DFT results

r2SCAN+rVV10 predicts that neutral Ag_i in Ag3CuF8 (R-3m) (calculated in a cell of 24 atoms) has a total magnetization of the cell of 1 μ_B and a largest local magnetic moment (spin contribution) of 1.055 μ_B. hybrid DFT (HSE06) gives K_V in tetragonal ZnV2O4 (1 in every 8 substituted) (remark: not the ground state) a total magnetization of the cell of 12 μ_B and a largest local magnetic moment (spin contribution) of 1.608 μ_B. DFT (r2SCAN) predicts that neutral V_Co in CoNi2AgAl4 (P4/mmm) (calculated in a cell of 32 atoms) (remark: doubtful) has a total magnetization of the cell of 3.579 μ_B. DFT (LDA) gives Mo substituting for Ta in Tl3TaS4 (I-43m) (1 in 4) a total magnetization of the cell of 1 μ_B and a largest local magnetic moment (spin contribution) of 0.555 μ_B. r2SCAN+D3(BJ)-ATM predicts that Mo substituting for Ga in chalcopyrite AgGaSe2 (I-42d) (1 in 10) has a total magnetization of the cell of 1.009 μ_B and a largest local magnetic moment (spin contribution) of 0.765 μ_B. r2SCAN+D3(BJ)-ATM predicts that substitutional vanadium on the titanium site in Li2Ag2TiS4 (I-42m) (1 in every 4 substituted) has a total magnetization of the cell of 1 μ_B and a largest local magnetic moment (spin contribution) of 0.965 μ_B. rSCAN predicts that In_Ca in sodalite-type Ca4Al6O13 (1 in every 8 substituted) has a total magnetization of the cell of 1 μ_B and a largest local magnetic moment (spin contribution) of 0.299 μ_B. rVV10 predicts that Zn_Ga (site 2 of 4) in Ga4Al4TeSe7 (P3m1) (1 in every 16 substituted) (remark: doubtful: the moment doesn't fit the electron count, so bands are partly filled on this k-mesh) has a total magnetization of the cell of 0.640 μ_B and a largest local magnetic moment (spin contribution) of 0.039 μ_B. optB88-vdW predicts that Sb_Pt in PtS2O8 (C2/m) (1 in every 4 substituted) has a total magnetization of the cell of 1 μ_B and a largest local magnetic moment (spin contribution) of 0.254 μ_B. DFT (LDA) predicts that neutral V_O (1-fold site) in CaNi2P2O8 (R-3) (calculated in a cell of 52 atoms) has a total magnetization of the cell of 0.000 μ_B and a largest local magnetic moment (spin contribution) of 1.534 μ_B. DFT (PBEsol) predicts that Se substituting for Br in Cs3RbBr4 (Im-3m) (1 in 16) has a total magnetization of the cell of 1 μ_B and a largest local magnetic moment (spin contribution) of 0.471 μ_B. DFT (r2SCAN) gives Cr_Cu (site 2 of 2) in SrCaCu2F8 (I-4) (1 in every 8 substituted) a total magnetization of the cell of 9 μ_B and a largest local magnetic moment (spin contribution) of 2.550 μ_B. r2SCAN+D3(BJ) gives As substituting for Se (site 1 of 5) in Mg2Cd3Se5 (Cm) (1 in 15) a total magnetization of the cell of 1 μ_B and a largest local magnetic moment (spin contribution) of 0.354 μ_B. DD-RSH-CAM gives a neutral Mn vacancy in Mn2GeI6 (P-31m) (27-atom cell) (remark: not the ground state) a total magnetization of the cell of 23 μ_B and a largest local magnetic moment (spin contribution) of 4.660 μ_B. SOGGA gives Ta_Pu in SrPuO4 (R-3m) (25% Ta doping) a total magnetization of the cell of 4.999 μ_B and a largest local magnetic moment (spin contribution) of 2.217 μ_B. DFT (PBEsol) predicts that Zn_Ga in InGaAl2O6 (R3m) (1 in every 4 substituted) has a total magnetization of the cell of 1 μ_B and a largest local magnetic moment (spin contribution) of 0.261 μ_B. DFT (PBEsol) gives P substituting for O (next to 3 Mg and 1 Ti) in inverse spinel Mg2TiO4 (Imma) (1 in 16) (remark: doubtful) a total magnetization of the cell of 0.333 μ_B and a largest local magnetic moment (spin contribution) of 0.116 μ_B. r2SCAN+rVV10 gives neutral Vac_O (site 5 of 5) in NiSe2V2O10 (P-1) (calculated in a cell of 30 atoms) a total magnetization of the cell of 6 μ_B and a largest local magnetic moment (spin contribution) of 1.646 μ_B. mBEEF gives a neutral Pb-on-Te antisite (site 1 of 2) in Pb3CdSeTe3 (Pmmm) (32-atom cell) (remark: doubtful: the moment doesn't fit the electron count, so bands are partly filled on this k-mesh) a total magnetization of the cell of 0.829 μ_B and a largest local magnetic moment (spin contribution) of 0.122 μ_B. r2SCAN+rVV10 predicts that a neutral Mn vacancy in CoMnO3 (R-3) (40-atom cell) has a total magnetization of the cell of 7 μ_B and a largest local magnetic moment (spin contribution) of 2.792 μ_B. optPBE-vdW gives Au_Zn in Mg5ZnO6 (P4/mmm) (1 in every 4 substituted) (remark: doubtful) a total magnetization of the cell of 0.375 μ_B and a largest local magnetic moment (spin contribution) of 0.165 μ_B. DFT (PBEsol) predicts that Pb_Al (site 4 of 6) in ordered Ga0.25Al0.75As (R3m) (1 in every 18 substituted) (remark: doubtful) has a total magnetization of the cell of 0.248 μ_B and a largest local magnetic moment (spin contribution) of 0.029 μ_B. DFT (LDA) predicts that neutral V_Al in InGaAl2P4 (Amm2) (calculated in a cell of 32 atoms) (remark: doubtful: the moment doesn't fit the electron count, so bands are partly filled on this k-mesh) has a total magnetization of the cell of 0.819 μ_B and a largest local magnetic moment (spin contribution) of 0.283 μ_B. DFT (r2SCAN) gives neutral N_i in Cr5S8 (C2/m) (calculated in a cell of 26 atoms) (remark: not the ground state; doubtful: the result may owe much to the strain of another method's geometry) a total magnetization of the cell of 27 μ_B. DFT (PBEsol) predicts that a neutral N vacancy (site 2 of 2) in ScInN2 (Pmc21) (32-atom cell) (remark: doubtful: the moment doesn't fit the electron count, so bands are partly filled on this k-mesh) has a total magnetization of the cell of 0.630 μ_B and a largest local magnetic moment (spin contribution) of 0.035 μ_B. DFT (PBEsol) gives Ge substituting for N (site 5 of 7) in In6AlN7 (R3m) (3.57% Ge) (remark: doubtful: the moment doesn't fit the electron count, so bands are partly filled on this k-mesh) a total magnetization of the cell of 0.556 μ_B and a largest local magnetic moment (spin contribution) of 0.130 μ_B. mTASK gives neutral V_Al in Li2TlAlSe4 (I-4) (calculated in a cell of 40 atoms) a total magnetization of the cell of 1 μ_B and a largest local magnetic moment (spin contribution) of 0.323 μ_B. r2SCAN+rVV10 gives neutral F_i in Mg5MnS6 (C2/m) (calculated in a cell of 36 atoms) a total magnetization of the cell of 14 μ_B and a largest local magnetic moment (spin contribution) of 4.470 μ_B. vdW-DF-cx+U predicts that Ga_Zn in La2ZnCrO6 (R-3) (1 in every 4 substituted) has a total magnetization of the cell of 8.999 μ_B and a largest local magnetic moment (spin contribution) of 2.801 μ_B. hybrid DFT (HSE06) gives Co substituting for Ni in SrLaNiO4 (I4mm) (1 in 5) a total magnetization of the cell of 4 μ_B and a largest local magnetic moment (spin contribution) of 1.181 μ_B. r2SCAN+rVV10 gives Nb_Pt in Ba4PtO6 (R-3c) (1 in every 4 substituted) a total magnetization of the cell of 1 μ_B and a largest local magnetic moment (spin contribution) of 0.254 μ_B. DFT (PBEsol) predicts that Cu substituting for Pd (site 1 of 2) in PdF3 (P321) (1 in 9) (remark: doubtful: two programs disagree under PBEsol) has a total magnetization of the cell of 1.793 μ_B and a largest local magnetic moment (spin contribution) of 0.513 μ_B.